Relaxed structures from a DFT study of the reaction (CH3)2NNH2* → CH3N(CH2)NH2* + H* on Ru(0001) precovered with 9.8 CO per nm²

They can include metastable forms and reference structures, such as a clean host or a free molecule. Learned potentials proposed many of the starting structures, and made any amorphous part.

A slab (C10O10Ru64), relaxed in rev-vdW-DF2 with the first 32 atoms held:
84
Lattice="10.8425 0 0 -5.4212 9.3898 0 0 0 25" pbc="T T F"
Ru 0 1.565 6
Ru 2.711 1.565 6
Ru 5.421 1.565 6
Ru 8.132 1.565 6
Ru -1.355 3.912 6
Ru 1.355 3.912 6
Ru 4.066 3.912 6
Ru 6.777 3.912 6
Ru -2.711 6.26 6
Ru 0 6.26 6
Ru 2.711 6.26 6
Ru 5.421 6.26 6
Ru -4.066 8.607 6
Ru -1.355 8.607 6
Ru 1.355 8.607 6
Ru 4.066 8.607 6
Ru 1.355 0.783 8.138
Ru 4.066 0.783 8.138
Ru 6.777 0.783 8.138
Ru 9.487 0.783 8.138
Ru 0 3.13 8.138
Ru 2.711 3.13 8.138
Ru 5.421 3.13 8.138
Ru 8.132 3.13 8.138
Ru -1.355 5.477 8.138
Ru 1.355 5.477 8.138
Ru 4.066 5.477 8.138
Ru 6.777 5.477 8.138
Ru -2.711 7.825 8.138
Ru 0 7.825 8.138
Ru 2.711 7.825 8.138
Ru 5.421 7.825 8.138
Ru 0.001 1.563 10.235
Ru 2.719 1.581 10.229
Ru 5.426 1.567 10.225
Ru -1.346 3.913 10.248
Ru 4.064 3.908 10.232
Ru 6.78 3.915 10.237
Ru 2.712 6.252 10.232
Ru 5.425 6.255 10.23
Ru -1.358 8.604 10.24
Ru 1.357 8.607 10.244
Ru 8.133 1.564 10.266
Ru 1.375 3.911 10.261
Ru 0.013 6.249 10.252
Ru -2.701 6.255 10.271
Ru -4.056 8.61 10.283
Ru 4.076 8.603 10.265
Ru 6.806 5.528 12.305
Ru -2.734 7.768 12.312
Ru 1.336 0.746 12.431
Ru 4.081 0.76 12.408
Ru 6.783 0.772 12.385
Ru 9.498 0.776 12.362
Ru -0.031 3.119 12.415
Ru 2.696 3.115 12.434
Ru 5.458 3.148 12.408
Ru -1.423 5.49 12.356
Ru 1.328 5.491 12.44
Ru 4.075 5.503 12.438
Ru -0.033 7.835 12.428
Ru 2.739 7.843 12.415
Ru 5.467 7.801 12.368
Ru 8.131 3.142 12.46
C 2.793 1.389 13.893
C 1.326 3.881 13.87
C 4.441 4.124 13.941
C -0.017 6.411 13.873
C 2.678 9.302 13.881
C 6.753 2.715 13.974
C -1.354 3.057 14.017
C 3.31 6.597 13.995
C -4.959 9.193 13.968
C -0.373 9.189 13.979
O 8.173 0.072 15.044
O 1.39 3.928 15.046
O -0.253 6.229 15.015
O 2.756 1.447 15.069
O 6.724 2.57 15.136
O 4.349 4.035 15.107
O -5.117 9.044 15.119
O -0.267 9.244 15.144
O -1.321 3.015 15.185
O 3.217 6.612 15.162
